## PbZnTe₂ (R3m)
r2SCAN+D3(BJ) results
remark: doubtful
conduction-band effective mass: 0.34 m₀

## rock-salt BaO (Fm-3m), +3% shear strain between [001] and [110]
WC results
remark: doubtful
conduction-band effective mass: 0.50 m₀
measured: unstrained BaO (phase not stated): electron mass = 0.59 m_e (600 K, Hall mobility)

## C₂₂H₁₂S₂ (P2₁)
SCC-DFTB+LJ (tight binding) results
conduction-band effective mass: 7.42 m₀

## K₂TiBr₄I₂ (C2/m), at 6 GPa
r²SCAN results
remark: doubtful
conduction-band effective mass: 1.20 m₀

## C12H12F4CuN2 (P-1)
r2SCAN+D3(BJ) results
remark: doubtful
conduction-band effective mass: 1.72 m₀

## carbon diselenide (P4₂/mnm), at 0.5 GPa
HSE06+D3 results
remark: doubtful
conduction-band effective mass: 1.13 m₀

## carbon disulfide (Pbcn), at 0.5 GPa
optB88-vdW results
remark: doubtful
conduction-band effective mass: 1.24 m₀

## C₁₂H₁₀Cl₂HgN₂O₄ (P1̄), at 0.5 GPa
HSE06+D3 results
conduction-band effective mass: 5.14 m₀

## C₃₄H₁₆ (P2₁/c), -2.25% biaxial strain in the (001) plane, other dimensions held
SCC-DFTB+LJ (tight binding) results
conduction-band effective mass: 5.75 m₀

## CuAgAsO3 (Pc)
HSE12s+SOC results
conduction-band effective mass: 1.51 m₀

## PbZnSTe (I4̄m2)
HSE results
conduction-band effective mass: 0.22 m₀

## ordered Ba₀.₈Sr₀.₂Te (R3̄m)
GGA-PBEsol results
conduction-band effective mass: 0.35 m₀

## C₆H₇IO₃ (P1)
HLE17 results
conduction-band effective mass: 2.89 m₀

## AlPSiS (P3m1)
LDA (VWN) results
conduction-band effective mass: 0.56 m₀

## In2Ga2P3As (Pm), +1.5% biaxial strain in the (001) plane
r²SCAN results
conduction-band effective mass: 0.08 m₀

## YGaS3 (Pnma)
GGA-PBEsol results
remark: doubtful
conduction-band effective mass: 0.61 m₀

## K₂LaSbTe₃S (Pm)
rVV10 results
remark: doubtful
conduction-band effective mass: 0.24 m₀

## MgCd₂Zn₃S₆ (P3m1), P3m1 order with 21% unlike pairs
r²SCAN results
conduction-band effective mass: 0.21 m₀

## LiO₂I (P4₂/ncm)
r2SCAN+D3(BJ) results
remark: doubtful
conduction-band effective mass: 1.90 m₀

## Ca₂Ga₂O₅ (Ima2), +2% biaxial strain in the (001) plane
rSCAN results
conduction-band effective mass: 0.31 m₀

## In₂GaAl₂P₅ (I4̄m2)
r²SCAN results
remark: doubtful
conduction-band effective mass: 0.33 m₀

## ScSeF (P63mc)
TASK results
conduction-band effective mass: 1.21 m₀

## In₃AlGa₂P₃Sb₃ (P31c)
r²SCAN results
conduction-band effective mass: 0.08 m₀

## BaSr₂Mg₃O₆ (C2), +1.5% shear strain between [100] and [010]
vdW-DF2 results
conduction-band effective mass: 0.41 m₀